First-principles data

Compound; System; Theory; Remark; Result
Si→Ga substitution at the NiSi(212)/Si(001) junction interface; areal density 1.69 × 10¹⁴ cm⁻²; r2SCAN; "the contact is strongly strained; an idealized interface; this method failed its lab check"; "segregation energy relative to bulk silicon -0.90 eV; segregation energy E_seg from the NiSi interior -0.25 eV; solute partitioning energy from silicon into NiSi -0.65 eV"
β-Al0.75Ga1.25O3/β-Ga2O3, coherently strained to (010)-oriented β-AlGaO3; -; a dielectric-dependent hybrid with spin–orbit coupling; this method failed a lab check: barrier for holes; valence band offset ΔE_v (positive if lower in β-Ga2O3) 0.010 eV
R-3m PdCoO2(01-15) on P-31m Ta2N(11-2-1); -; r2SCAN+rVV10; -; "work of separation per unit area 3.64 J/m^2; d_min (film–substrate) 1.97 angstrom; contact potential V_c -0.04 eV"
β-Al0.5In0.25Ga1.25O3/β-Ga2O3, coherently strained to (010)-oriented β-Al0.5Ga1.5O3; -; a dielectric-dependent hybrid with spin–orbit coupling; -; "conduction band offset ΔE_c (positive if lower in β-Al0.5In0.25Ga1.25O3) -0.211 eV; theoretical E_g(β-Al0.5In0.25Ga1.25O3) 5.213 eV; theoretical E_g(β-Ga2O3) 5.159 eV"